We ran DFT (r2SCAN) on iridium-193 Mössbauer spectra of Ca2CoIr3Ge4 (space group P-4m2) and found that its average isomer shift relative to Ir metal is 0.66 mm/s. When iridium-193 Mössbauer spectra of HfTi2Ir3 (space group P4/mmm) is calculated with DFT (r2SCAN), the average isomer shift relative to Ir metal is 1.18 mm/s.